Calculated properties

[DD-PBE0 on HSE06 geometries] monoclinic HfO2 in P21/c, Nb on Hf's site next to interstitial H, charge -1, spin 1/2, about C1 symmetry: net spin on all the H atoms = -0.01 electrons, net spin on all the Hf atoms = 0.04 electrons, net spin on all the Nb atoms = 0.79 electrons, net spin on all the O atoms = 0.18 electrons